Simulation summary

We ran r²SCAN on S migration by the interstitial mechanism in Cu2O [Pn-3m] (path: the lowest for long-range travel, charge 0) (remark: a rival form or path lies close; the supercell may bias an open shell's anisotropy; an unconfirmed saddle; depends on the cell's size; not checked against measurements) and found that its E$_m$ at -2% biaxial (001) in-plane strain, most favourable orientation is 0.753 eV.